compound & space group & functional & calculated energy band gap [eV] \\
\hline
zinc dichromate & P2$_{1}$ & HSE06 & 3.7 \\